Ta2Pd3Se8 (space group Pbam), N on Se's site, site 4g at 0.03 0.84 0, in the growth that favours it most
functional: r²SCAN with HSE06 band edges
defect formation energy at the valence band maximum (q = +1): 2.15 eV
defect formation energy at the valence band maximum (q = -1): 2.97 eV